Relaxed structures from a DFT study of interstitial H at the 1/2⟨110⟩ edge dislocation in Au (Fm-3m)

They can include metastable forms and reference structures, such as a clean host or a free molecule. Learned potentials proposed many of the starting structures, and made any amorphous part.

The defect in the perfect supercell (Au288H), relaxed in PBEsol with the first 44 atoms held:
289
Lattice="23.0967 0 0 11.5484 21.2157 0 0 0 10.0012" pbc="T T T"
Au 5.774 7.072 0
Au 8.661 7.072 0
Au 7.218 2.357 0.833
Au 12.992 9.429 0.833
Au 15.879 9.429 0.833
Au 21.653 9.429 0.833
Au 18.766 16.501 0.833
Au 5.774 4.715 1.667
Au 8.661 4.715 1.667
Au 17.323 11.787 1.667
Au 20.21 11.787 1.667
Au 7.218 0 2.5
Au 4.331 7.072 2.5
Au 7.218 7.072 2.5
Au 10.105 7.072 2.5
Au 18.766 14.144 2.5
Au 14.436 9.429 3.334
Au 23.097 9.429 3.334
Au 7.218 4.715 4.167
Au 15.879 11.787 4.167
Au 18.766 11.787 4.167
Au 18.766 18.858 4.167
Au 5.774 7.072 5.001
Au 8.661 7.072 5.001
Au 7.218 2.357 5.834
Au 12.992 9.429 5.834
Au 15.879 9.429 5.834
Au 21.653 9.429 5.834
Au 18.766 16.501 5.834
Au 5.774 4.715 6.668
Au 8.661 4.715 6.668
Au 17.323 11.787 6.668
Au 20.21 11.787 6.668
Au 7.218 0 7.501
Au 4.331 7.072 7.501
Au 7.218 7.072 7.501
Au 10.105 7.072 7.501
Au 18.766 14.144 7.501
Au 14.436 9.429 8.334
Au 23.097 9.429 8.334
Au 7.218 4.715 9.168
Au 15.879 11.787 9.168
Au 18.766 11.787 9.168
Au 18.766 18.858 9.168
Au 0.003 -0.001 0.001
Au 2.89 0.002 0.001
Au 5.775 0.002 0
Au 8.66 0.001 0
Au 11.544 0 0.002
Au 14.429 -0.001 0.002
Au 11.548 7.071 0.001
Au 25.983 7.07 0.001
Au 8.664 14.133 0.013
Au 11.556 14.134 0.002
Au 17.325 14.143 -0.001
Au 20.209 14.142 0
Au 23.093 14.137 0.001
Au 25.978 14.132 0.004
Au 28.871 14.132 0.013
Au 1.443 2.358 0.833
Au 4.331 2.359 0.834
Au 10.104 2.358 0.834
Au 12.991 2.357 0.835
Au 15.879 2.361 0.832
Au 18.764 2.391 0.814
Au 21.65 2.36 0.831
Au 7.218 9.427 0.838
Au 10.105 9.427 0.836
Au 18.766 9.433 0.831
Au 24.539 9.425 0.835
Au 27.427 9.426 0.837
Au 10.131 16.475 0.835
Au 13.009 16.494 0.833
Au 15.886 16.499 0.832
Au 21.647 16.497 0.833
Au 24.525 16.492 0.831
Au 27.403 16.474 0.834
Au 30.316 16.491 0.849
Au 28.778 18.821 1.624
Au 31.85 18.823 1.629
Au 2.887 4.714 1.667
Au 11.547 4.715 1.667
Au 14.434 4.716 1.666
Au 17.319 4.732 1.662
Au 20.211 4.732 1.661
Au 23.097 4.715 1.666
Au 8.662 11.781 1.676
Au 11.55 11.782 1.671
Au 14.436 11.785 1.669
Au 23.097 11.785 1.669
Au 25.983 11.78 1.672
Au 28.871 11.781 1.676
Au 11.586 18.855 1.665
Au 14.45 18.859 1.668
Au 17.326 18.859 1.667
Au 20.207 18.858 1.667
Au 23.082 18.857 1.667
Au 25.945 18.854 1.665
Au 1.451 0.004 2.502
Au 4.335 0.003 2.502
Au 10.1 0.002 2.502
Au 12.982 0.003 2.502
Au 15.869 0.006 2.499
Au 21.659 0.006 2.5
Au 18.764 0.113 2.497
Au 12.991 7.072 2.5
Au 15.876 7.078 2.499
Au 18.766 7.083 2.496
Au 21.655 7.077 2.498
Au 24.541 7.07 2.501
Au 10.108 14.135 2.51
Au 12.994 14.142 2.503
Au 15.88 14.143 2.499
Au 21.653 14.142 2.502
Au 24.54 14.141 2.505
Au 27.425 14.135 2.511
Au 30.315 14.14 2.514
H 30.307 19.452 2.5
Au 2.889 2.36 3.334
Au 5.775 2.359 3.333
Au 8.66 2.359 3.334
Au 11.544 2.359 3.336
Au 14.428 2.362 3.335
Au 17.308 2.392 3.337
Au 20.221 2.392 3.337
Au 23.102 2.362 3.333
Au 5.774 9.427 3.338
Au 8.662 9.426 3.338
Au 11.549 9.428 3.336
Au 17.322 9.434 3.332
Au 20.21 9.434 3.333
Au 25.983 9.427 3.337
Au 11.553 16.5 3.338
Au 14.44 16.501 3.333
Au 17.324 16.501 3.333
Au 20.209 16.5 3.333
Au 23.094 16.499 3.334
Au 25.981 16.499 3.338
Au 28.868 16.492 3.348
Au 31.763 16.492 3.348
Au 4.332 4.716 4.167
Au 10.103 4.716 4.168
Au 12.987 4.717 4.168
Au 15.872 4.726 4.167
Au 18.765 4.733 4.165
Au 21.659 4.725 4.167
Au 24.544 4.716 4.168
Au 7.219 11.783 4.176
Au 10.106 11.783 4.174
Au 12.992 11.786 4.17
Au 21.654 11.786 4.169
Au 24.541 11.786 4.171
Au 27.427 11.782 4.175
Au 13.002 18.86 4.169
Au 15.885 18.86 4.168
Au 21.647 18.858 4.167
Au 24.531 18.859 4.169
Au 27.419 18.858 4.172
Au 33.213 18.856 4.175
Au 30.317 18.822 4.27
Au 0.002 0.001 4.997
Au 2.89 0.003 5.002
Au 5.775 0.002 5.001
Au 8.659 0.001 5.002
Au 11.544 0.001 5.003
Au 14.431 0.001 4.998
Au 17.317 0.006 5.002
Au 20.213 0.004 5.002
Au 11.547 7.072 5.001
Au 14.432 7.074 5.002
Au 17.32 7.08 4.998
Au 20.211 7.08 4.998
Au 23.099 7.074 5.001
Au 25.985 7.072 5.002
Au 8.663 14.137 5.013
Au 11.549 14.144 5.007
Au 14.437 14.143 5
Au 17.324 14.143 5
Au 20.209 14.143 5
Au 23.097 14.142 5.002
Au 25.985 14.143 5.008
Au 28.871 14.136 5.014
Au 1.445 2.358 5.835
Au 4.332 2.359 5.834
Au 10.103 2.359 5.836
Au 12.988 2.358 5.837
Au 15.872 2.362 5.834
Au 18.765 2.36 5.826
Au 21.657 2.361 5.833
Au 7.218 9.427 5.838
Au 10.105 9.428 5.838
Au 18.766 9.433 5.833
Au 24.541 9.429 5.836
Au 27.428 9.428 5.838
Au 10.106 16.5 5.845
Au 12.997 16.5 5.832
Au 15.882 16.5 5.832
Au 21.651 16.498 5.832
Au 24.537 16.498 5.833
Au 27.428 16.5 5.844
Au 30.316 16.479 5.871
Au 2.888 4.715 6.669
Au 11.546 4.715 6.669
Au 14.431 4.716 6.67
Au 17.32 4.718 6.66
Au 20.21 4.718 6.661
Au 23.099 4.715 6.669
Au 8.662 11.783 6.676
Au 11.549 11.785 6.671
Au 14.437 11.784 6.667
Au 23.096 11.784 6.668
Au 25.984 11.785 6.673
Au 28.872 11.783 6.676
Au 11.562 18.858 6.667
Au 14.444 18.859 6.665
Au 17.325 18.859 6.667
Au 20.207 18.858 6.667
Au 23.088 18.857 6.665
Au 25.97 18.858 6.665
Au 28.857 18.855 6.696
Au 31.771 18.855 6.698
Au 1.446 0.001 7.501
Au 4.332 0.002 7.502
Au 10.103 0.001 7.502
Au 12.987 0 7.501
Au 15.871 0.003 7.498
Au 21.658 0.004 7.499
Au 12.991 7.072 7.502
Au 15.878 7.072 7.5
Au 18.765 7.075 7.495
Au 21.654 7.072 7.499
Au 24.541 7.072 7.502
Au 10.107 14.141 7.51
Au 12.997 14.139 7.5
Au 15.882 14.142 7.499
Au 21.652 14.14 7.5
Au 24.537 14.138 7.502
Au 27.428 14.141 7.511
Au 30.316 14.136 7.52
Au 30.313 21.213 7.499
Au 2.888 2.358 8.335
Au 5.775 2.359 8.334
Au 8.661 2.358 8.335
Au 11.547 2.357 8.336
Au 14.434 2.357 8.337
Au 17.321 2.359 8.324
Au 20.209 2.359 8.324
Au 23.097 2.357 8.336
Au 5.775 9.426 8.339
Au 8.662 9.426 8.338
Au 11.549 9.428 8.336
Au 17.322 9.431 8.332
Au 20.209 9.431 8.332
Au 25.984 9.427 8.337
Au 11.563 16.494 8.332
Au 14.444 16.498 8.33
Au 17.325 16.5 8.332
Au 20.207 16.499 8.333
Au 23.089 16.496 8.331
Au 25.972 16.493 8.332
Au 28.867 16.495 8.358
Au 31.765 16.495 8.359
Au 4.331 4.715 9.168
Au 10.104 4.715 9.168
Au 12.991 4.714 9.169
Au 15.879 4.715 9.165
Au 18.765 4.724 9.156
Au 21.652 4.715 9.165
Au 24.54 4.714 9.168
Au 7.219 11.78 9.177
Au 10.106 11.782 9.173
Au 12.993 11.783 9.169
Au 21.653 11.784 9.169
Au 24.54 11.781 9.171
Au 27.427 11.78 9.174
Au 13.011 18.856 9.164
Au 15.887 18.859 9.166
Au 21.645 18.857 9.167
Au 24.521 18.855 9.163
Au 27.398 18.853 9.154
Au 30.313 18.855 9.181
Au 33.23 18.853 9.155
Au 17.316 0.004 9.995
Au 20.211 0.003 9.994
Au 14.435 7.071 10
Au 17.322 7.078 9.996
Au 20.21 7.078 9.995
Au 23.096 7.07 10
Au 14.441 14.14 10

The defect in the perfect supercell (Au288H), relaxed in PBEsol with the first 38 atoms held:
289
Lattice="23.0967 0 0 11.5484 21.2157 0 0 0 10.0012" pbc="T T T"
Au 11.548 7.072 0
Au 7.218 2.357 0.833
Au 15.879 9.429 0.833
Au 18.766 9.429 0.833
Au 21.653 9.429 0.833
Au 5.774 4.715 1.667
Au 8.661 4.715 1.667
Au 17.323 11.787 1.667
Au 7.218 0 2.5
Au 12.992 7.072 2.5
Au 24.54 7.072 2.5
Au 18.766 14.144 2.5
Au 5.774 2.357 3.334
Au 17.323 9.429 3.334
Au 20.21 9.429 3.334
Au 4.331 4.715 4.167
Au 7.218 4.715 4.167
Au 10.105 4.715 4.167
Au 18.766 11.787 4.167
Au 11.548 7.072 5.001
Au 7.218 2.357 5.834
Au 15.879 9.429 5.834
Au 18.766 9.429 5.834
Au 21.653 9.429 5.834
Au 5.774 4.715 6.668
Au 8.661 4.715 6.668
Au 17.323 11.787 6.668
Au 7.218 0 7.501
Au 12.992 7.072 7.501
Au 24.54 7.072 7.501
Au 18.766 14.144 7.501
Au 5.774 2.357 8.334
Au 17.323 9.429 8.334
Au 20.21 9.429 8.334
Au 4.331 4.715 9.168
Au 7.218 4.715 9.168
Au 10.105 4.715 9.168
Au 18.766 11.787 9.168
Au 0.003 0.002 0.002
Au 2.889 0.002 0.002
Au 5.775 0.001 0.001
Au 8.661 0.001 0
Au 11.546 0 0.002
Au 14.431 0.003 -0.001
Au 5.774 7.07 0.001
Au 8.662 7.07 0.001
Au 23.097 7.072 0
Au 25.983 7.07 0
Au 8.67 14.132 0.001
Au 20.209 14.142 0
Au 23.094 14.142 -0.001
Au 25.978 14.14 0.001
Au 28.867 14.134 0.006
Au 1.444 2.358 0.834
Au 4.332 2.358 0.834
Au 10.104 2.358 0.834
Au 12.991 2.359 0.834
Au 15.877 2.365 0.831
Au 18.765 2.365 0.829
Au 21.652 2.359 0.832
Au 7.218 9.423 0.836
Au 10.107 9.426 0.834
Au 12.993 9.429 0.833
Au 24.54 9.428 0.834
Au 27.426 9.424 0.835
Au 10.113 16.497 0.835
Au 13 16.498 0.831
Au 15.883 16.5 0.832
Au 18.767 16.501 0.833
Au 21.65 16.5 0.833
Au 24.534 16.499 0.833
Au 27.421 16.495 0.83
Au 30.324 16.475 0.806
Au 28.834 18.899 1.618
Au 31.794 18.873 1.65
Au 2.887 4.715 1.667
Au 11.548 4.715 1.666
Au 14.435 4.718 1.666
Au 17.322 4.72 1.665
Au 20.21 4.718 1.665
Au 23.097 4.715 1.667
Au 8.664 11.776 1.67
Au 11.552 11.783 1.667
Au 14.438 11.785 1.667
Au 20.209 11.785 1.667
Au 23.094 11.785 1.667
Au 25.981 11.781 1.669
Au 28.871 11.776 1.671
Au 11.563 18.858 1.666
Au 14.441 18.859 1.668
Au 17.324 18.859 1.668
Au 20.208 18.858 1.667
Au 23.09 18.859 1.668
Au 25.967 18.859 1.666
Au 1.447 0.002 2.501
Au 4.332 0.002 2.501
Au 10.102 0.002 2.501
Au 12.986 0.003 2.502
Au 15.87 0.014 2.501
Au 18.769 0.012 2.494
Au 21.658 0.007 2.503
Au 4.33 7.069 2.501
Au 7.218 7.069 2.502
Au 10.106 7.07 2.501
Au 15.879 7.074 2.499
Au 18.767 7.074 2.499
Au 21.654 7.074 2.5
Au 10.114 14.133 2.499
Au 12.997 14.141 2.499
Au 15.881 14.143 2.499
Au 21.651 14.142 2.5
Au 24.534 14.141 2.501
Au 27.417 14.126 2.502
Au 30.323 14.128 2.5
H 29.891 17.855 2.743
Au 2.888 2.359 3.335
Au 8.66 2.358 3.334
Au 11.546 2.359 3.335
Au 14.432 2.364 3.333
Au 17.322 2.366 3.331
Au 20.21 2.366 3.332
Au 23.098 2.36 3.334
Au 5.774 9.423 3.336
Au 8.663 9.424 3.336
Au 11.549 9.428 3.335
Au 14.436 9.429 3.334
Au 23.097 9.43 3.334
Au 25.983 9.426 3.335
Au 11.564 16.499 3.334
Au 14.442 16.5 3.333
Au 17.324 16.501 3.333
Au 20.208 16.501 3.333
Au 23.091 16.5 3.334
Au 25.97 16.501 3.335
Au 31.794 16.475 3.346
Au 28.838 16.439 3.355
Au 12.991 4.716 4.168
Au 15.878 4.72 4.166
Au 18.766 4.72 4.165
Au 21.655 4.719 4.167
Au 24.541 4.715 4.167
Au 7.218 11.777 4.171
Au 10.106 11.783 4.17
Au 12.993 11.786 4.167
Au 15.88 11.786 4.167
Au 21.652 11.786 4.167
Au 24.539 11.786 4.168
Au 27.425 11.777 4.172
Au 13.002 18.86 4.17
Au 15.884 18.859 4.168
Au 18.766 18.859 4.168
Au 21.649 18.859 4.168
Au 24.532 18.861 4.169
Au 27.415 18.864 4.17
Au 30.344 18.898 4.218
Au 33.221 18.859 4.166
Au 0.007 0.003 5.003
Au 2.891 0.003 5.002
Au 5.775 0.001 5.002
Au 8.66 0.001 5.001
Au 11.543 0.003 5.002
Au 14.428 0.007 5
Au 17.315 0.014 4.997
Au 20.22 0.016 5.004
Au 5.774 7.07 5.003
Au 8.661 7.07 5.002
Au 14.434 7.074 5
Au 17.322 7.074 5
Au 20.21 7.074 5
Au 23.098 7.074 5.001
Au 25.983 7.071 5.001
Au 8.661 14.135 5.007
Au 11.55 14.143 5.001
Au 14.438 14.143 4.999
Au 17.324 14.143 5
Au 20.209 14.143 5
Au 23.096 14.143 5.001
Au 25.982 14.142 5.004
Au 28.87 14.127 5.014
Au 1.446 2.36 5.835
Au 4.332 2.359 5.835
Au 10.103 2.359 5.835
Au 12.988 2.36 5.836
Au 15.876 2.365 5.831
Au 18.766 2.366 5.832
Au 21.656 2.362 5.834
Au 7.218 9.425 5.838
Au 10.105 9.428 5.836
Au 12.992 9.429 5.834
Au 24.54 9.43 5.835
Au 27.427 9.426 5.837
Au 10.112 16.503 5.841
Au 12.997 16.5 5.834
Au 15.882 16.501 5.833
Au 18.766 16.501 5.833
Au 21.65 16.5 5.834
Au 24.534 16.502 5.835
Au 27.421 16.501 5.845
Au 30.319 16.496 5.844
Au 2.888 4.716 6.668
Au 11.547 4.716 6.668
Au 14.434 4.717 6.667
Au 17.322 4.719 6.666
Au 20.21 4.718 6.667
Au 23.098 4.716 6.668
Au 8.662 11.784 6.672
Au 11.55 11.786 6.668
Au 14.437 11.785 6.667
Au 20.209 11.786 6.667
Au 23.095 11.786 6.667
Au 25.984 11.786 6.67
Au 28.871 11.782 6.674
Au 11.558 18.86 6.67
Au 14.441 18.859 6.668
Au 17.325 18.858 6.668
Au 20.208 18.859 6.668
Au 23.091 18.859 6.668
Au 25.975 18.861 6.668
Au 28.864 18.861 6.671
Au 31.769 18.864 6.675
Au 1.448 0.002 7.503
Au 4.333 0.001 7.503
Au 10.103 0.001 7.503
Au 12.988 0.002 7.502
Au 15.873 0.006 7.494
Au 18.765 0.004 7.494
Au 21.66 0.005 7.504
Au 4.33 7.071 7.502
Au 7.218 7.07 7.503
Au 10.105 7.072 7.502
Au 15.879 7.073 7.5
Au 18.766 7.074 7.5
Au 21.654 7.072 7.501
Au 10.108 14.141 7.501
Au 12.995 14.142 7.499
Au 15.881 14.143 7.499
Au 21.652 14.142 7.5
Au 24.538 14.143 7.5
Au 27.425 14.142 7.508
Au 30.314 14.14 7.511
Au 2.889 2.359 8.336
Au 8.66 2.358 8.335
Au 11.547 2.359 8.335
Au 14.434 2.36 8.334
Au 17.321 2.362 8.328
Au 20.209 2.361 8.331
Au 23.099 2.36 8.336
Au 5.775 9.427 8.337
Au 8.662 9.427 8.336
Au 11.549 9.428 8.335
Au 14.436 9.429 8.334
Au 23.096 9.429 8.334
Au 25.983 9.428 8.336
Au 11.557 16.499 8.335
Au 14.441 16.5 8.333
Au 17.324 16.501 8.334
Au 20.208 16.501 8.334
Au 23.092 16.5 8.335
Au 25.976 16.5 8.336
Au 28.867 16.502 8.336
Au 31.768 16.498 8.334
Au 12.991 4.716 9.168
Au 15.878 4.718 9.166
Au 18.766 4.718 9.165
Au 21.654 4.716 9.168
Au 24.541 4.715 9.168
Au 7.218 11.781 9.173
Au 10.108 11.783 9.168
Au 12.995 11.785 9.166
Au 15.881 11.785 9.167
Au 21.652 11.786 9.167
Au 24.538 11.784 9.167
Au 27.426 11.782 9.172
Au 12.999 18.859 9.168
Au 15.882 18.859 9.168
Au 18.765 18.859 9.168
Au 21.649 18.858 9.168
Au 24.531 18.859 9.167
Au 27.415 18.862 9.156
Au 30.323 18.858 9.16
Au 33.213 18.858 9.162
Au 17.318 0.014 9.986
Au 20.208 0.005 9.995
Au 14.435 7.073 10
Au 17.323 7.074 10
Au 20.21 7.073 10
Au 11.555 14.14 9.999
Au 14.44 14.141 9.999
Au 17.324 14.143 10

The defect in the perfect supercell (Au288H), relaxed in PBEsol with the first 44 atoms held:
289
Lattice="23.0967 0 0 11.5484 21.2157 0 0 0 10.0012" pbc="T T T"
Au 7.218 2.357 0.833
Au 15.879 9.429 0.833
Au 18.766 9.429 0.833
Au 21.653 9.429 0.833
Au 18.766 16.501 0.833
Au 5.774 4.715 1.667
Au 8.661 4.715 1.667
Au 17.323 11.787 1.667
Au 20.21 11.787 1.667
Au 7.218 0 2.5
Au 12.992 7.072 2.5
Au 24.54 7.072 2.5
Au 18.766 14.144 2.5
Au 5.774 2.357 3.334
Au 8.661 2.357 3.334
Au 17.323 9.429 3.334
Au 20.21 9.429 3.334
Au 4.331 4.715 4.167
Au 7.218 4.715 4.167
Au 10.105 4.715 4.167
Au 18.766 11.787 4.167
Au 18.766 18.858 4.167
Au 7.218 2.357 5.834
Au 15.879 9.429 5.834
Au 18.766 9.429 5.834
Au 21.653 9.429 5.834
Au 18.766 16.501 5.834
Au 5.774 4.715 6.668
Au 8.661 4.715 6.668
Au 17.323 11.787 6.668
Au 20.21 11.787 6.668
Au 7.218 0 7.501
Au 12.992 7.072 7.501
Au 24.54 7.072 7.501
Au 18.766 14.144 7.501
Au 5.774 2.357 8.334
Au 8.661 2.357 8.334
Au 17.323 9.429 8.334
Au 20.21 9.429 8.334
Au 4.331 4.715 9.168
Au 7.218 4.715 9.168
Au 10.105 4.715 9.168
Au 18.766 11.787 9.168
Au 18.766 18.858 9.168
Au 0.002 0.002 0
Au 2.889 0.001 0.001
Au 5.775 0.001 0
Au 8.661 0.001 0
Au 11.547 0.001 0.002
Au 14.433 0.002 0.001
Au 5.774 7.07 0.001
Au 8.662 7.07 0.001
Au 11.549 7.071 0
Au 14.435 7.073 0
Au 23.097 7.072 0
Au 25.984 7.071 0
Au 8.668 14.136 0.005
Au 20.209 14.143 -0.001
Au 28.865 14.136 0.004
Au 1.445 2.358 0.834
Au 4.332 2.358 0.834
Au 10.104 2.358 0.834
Au 12.991 2.358 0.834
Au 15.878 2.361 0.831
Au 18.766 2.367 0.828
Au 21.654 2.361 0.831
Au 7.218 9.425 0.835
Au 10.106 9.425 0.835
Au 12.993 9.428 0.833
Au 24.54 9.428 0.834
Au 27.427 9.425 0.835
Au 10.115 16.5 0.823
Au 13 16.499 0.831
Au 15.883 16.501 0.833
Au 21.649 16.5 0.833
Au 24.532 16.499 0.832
Au 27.417 16.501 0.822
Au 30.313 16.485 0.798
Au 28.844 18.884 1.641
Au 31.784 18.883 1.641
Au 2.887 4.715 1.667
Au 11.548 4.715 1.667
Au 14.435 4.716 1.666
Au 17.322 4.72 1.665
Au 20.211 4.72 1.665
Au 23.097 4.716 1.666
Au 8.663 11.778 1.67
Au 11.552 11.782 1.667
Au 14.438 11.784 1.666
Au 23.095 11.784 1.666
Au 25.982 11.781 1.668
Au 28.87 11.778 1.67
Au 11.559 18.857 1.666
Au 14.439 18.859 1.667
Au 17.324 18.859 1.667
Au 20.209 18.859 1.667
Au 23.092 18.859 1.668
Au 25.973 18.857 1.667
Au 1.446 0.002 2.5
Au 4.332 0.001 2.5
Au 10.104 0.001 2.501
Au 12.99 0.002 2.502
Au 15.875 0.009 2.501
Au 18.765 0.015 2.487
Au 21.656 0.009 2.501
Au 4.33 7.07 2.501
Au 7.218 7.07 2.501
Au 10.105 7.07 2.502
Au 15.878 7.074 2.5
Au 18.766 7.075 2.499
Au 21.654 7.074 2.5
Au 10.118 14.128 2.5
Au 13.001 14.139 2.499
Au 15.882 14.142 2.499
Au 21.65 14.142 2.499
Au 24.532 14.139 2.5
Au 27.415 14.128 2.499
Au 30.315 14.132 2.5
H 30.315 17.506 2.981
Au 2.888 2.359 3.334
Au 11.547 2.359 3.334
Au 14.434 2.361 3.333
Au 17.322 2.368 3.33
Au 20.21 2.367 3.331
Au 23.098 2.361 3.333
Au 5.774 9.425 3.336
Au 8.662 9.425 3.336
Au 11.549 9.426 3.335
Au 14.435 9.43 3.334
Au 23.097 9.43 3.334
Au 25.983 9.426 3.335
Au 11.569 16.497 3.334
Au 14.442 16.501 3.333
Au 17.324 16.501 3.334
Au 20.208 16.501 3.333
Au 23.09 16.501 3.333
Au 25.964 16.498 3.334
Au 28.808 16.462 3.337
Au 31.819 16.462 3.339
Au 12.991 4.715 4.167
Au 15.877 4.72 4.166
Au 18.766 4.722 4.165
Au 21.655 4.72 4.166
Au 24.541 4.715 4.167
Au 7.218 11.78 4.171
Au 10.107 11.78 4.171
Au 12.993 11.785 4.167
Au 15.88 11.786 4.167
Au 21.652 11.786 4.167
Au 24.54 11.785 4.168
Au 27.427 11.78 4.171
Au 12.999 18.861 4.168
Au 15.883 18.86 4.168
Au 21.649 18.86 4.168
Au 24.532 18.861 4.169
Au 27.415 18.866 4.165
Au 30.316 18.92 4.199
Au 33.213 18.865 4.165
Au 0.006 0.004 5.001
Au 2.89 0.002 5.001
Au 5.775 0.001 5.001
Au 8.66 0.001 5.001
Au 11.544 0.003 5.002
Au 14.429 0.006 5.002
Au 17.315 0.019 5.001
Au 20.217 0.019 5.001
Au 5.774 7.07 5.002
Au 8.661 7.07 5.002
Au 11.548 7.071 5.001
Au 14.434 7.074 5
Au 17.322 7.074 5
Au 20.21 7.074 5
Au 23.098 7.074 5.001
Au 25.983 7.071 5.001
Au 8.662 14.132 5.01
Au 11.551 14.141 5.003
Au 14.438 14.143 4.999
Au 17.324 14.143 5
Au 20.209 14.143 5
Au 23.095 14.143 5
Au 25.982 14.141 5.003
Au 28.872 14.132 5.011
Au 1.446 2.36 5.835
Au 4.332 2.359 5.834
Au 10.103 2.359 5.835
Au 12.989 2.36 5.835
Au 15.876 2.363 5.833
Au 18.766 2.369 5.832
Au 21.656 2.363 5.833
Au 7.218 9.426 5.837
Au 10.105 9.426 5.836
Au 12.992 9.429 5.835
Au 24.541 9.429 5.835
Au 27.427 9.426 5.836
Au 10.115 16.502 5.843
Au 13 16.501 5.834
Au 15.883 16.501 5.833
Au 21.649 16.501 5.834
Au 24.532 16.502 5.835
Au 27.418 16.502 5.842
Au 30.314 16.498 5.842
Au 2.888 4.716 6.668
Au 11.547 4.716 6.668
Au 14.434 4.716 6.667
Au 17.321 4.719 6.666
Au 20.21 4.72 6.667
Au 23.098 4.716 6.667
Au 8.662 11.782 6.673
Au 11.549 11.785 6.668
Au 14.437 11.785 6.666
Au 23.096 11.785 6.667
Au 25.984 11.786 6.669
Au 28.871 11.781 6.673
Au 11.556 18.861 6.667
Au 14.44 18.86 6.668
Au 17.324 18.859 6.668
Au 20.208 18.859 6.668
Au 23.092 18.86 6.669
Au 25.975 18.861 6.667
Au 28.863 18.862 6.671
Au 31.765 18.861 6.67
Au 1.447 0.002 7.502
Au 4.332 0.001 7.502
Au 10.103 0.001 7.502
Au 12.988 0.003 7.503
Au 15.873 0.005 7.5
Au 18.766 0.003 7.494
Au 21.658 0.005 7.499
Au 4.33 7.072 7.502
Au 7.218 7.071 7.502
Au 10.105 7.071 7.502
Au 15.878 7.073 7.5
Au 18.766 7.074 7.5
Au 21.654 7.073 7.5
Au 10.108 14.141 7.505
Au 12.995 14.142 7.499
Au 15.881 14.143 7.499
Au 21.652 14.143 7.5
Au 24.538 14.142 7.499
Au 27.425 14.141 7.505
Au 30.315 14.14 7.51
Au 2.889 2.359 8.335
Au 11.547 2.359 8.335
Au 14.433 2.36 8.335
Au 17.322 2.362 8.329
Au 20.21 2.362 8.33
Au 23.099 2.36 8.335
Au 5.775 9.427 8.337
Au 8.662 9.427 8.337
Au 11.549 9.428 8.335
Au 14.437 9.428 8.334
Au 23.096 9.429 8.334
Au 25.983 9.428 8.335
Au 11.559 16.499 8.333
Au 14.442 16.501 8.334
Au 17.324 16.501 8.334
Au 20.208 16.501 8.334
Au 23.091 16.501 8.334
Au 25.973 16.5 8.333
Au 28.864 16.5 8.33
Au 31.765 16.5 8.331
Au 12.991 4.715 9.168
Au 15.878 4.717 9.167
Au 18.766 4.719 9.165
Au 21.654 4.716 9.167
Au 24.541 4.715 9.168
Au 7.218 11.784 9.173
Au 10.107 11.783 9.171
Au 12.995 11.784 9.166
Au 15.881 11.785 9.166
Au 21.652 11.786 9.167
Au 24.538 11.784 9.167
Au 27.426 11.783 9.171
Au 12.997 18.859 9.168
Au 15.881 18.86 9.168
Au 21.651 18.859 9.169
Au 24.535 18.86 9.168
Au 27.419 18.86 9.159
Au 30.314 18.86 9.163
Au 33.21 18.86 9.159
Au 17.321 0.01 9.99
Au 20.21 0.01 9.99
Au 17.322 7.074 10
Au 20.21 7.074 10
Au 11.557 14.139 10
Au 14.441 14.141 9.998
Au 17.324 14.144 10
Au 23.093 14.142 9.999
Au 25.977 14.14 10
